According to a mean-field microkinetic model on r2SCAN+rVV10//rev-vdW-DF2 (worse than guessing on published processes), thermal ALD of Rh on Rh(111) using sequential pulses of Rh(hfac)(CO)2, HI and H2 (doses: 10 Pa for 2 s then 100 Pa for 10 s then 100 Pa for 10 s, with 5 s purges, hfac: hexafluoroacetylacetonate) (remark: this model missed its lab check; the model has no sink for the precursor's carbon, so any that stays limits growth; the slab's lower magnetic state isn't used) has a T_min of the ALD window (scan range 50–400 °C) of 175 °C.